Simulation summary

At the r2SCAN+rVV10 level, orthorhombic silver difluoride (AgF2) [Pbcn] shows a ∂Eg/∂p of 9.1 meV/GPa, a calculated dE_g/d ln V of -0.34 eV, a calculated dE_g^dir/d ln V of -0.17 eV, a log-log slope of magnetic moment versus volume of -0.32 and a K of 36.9 GPa.
According to r2SCAN+U, triclinic CoP3O9 [P-1] has an energy above hull (E_hull) of 65 meV/atom and a D_calc of 2.91 g/cm³.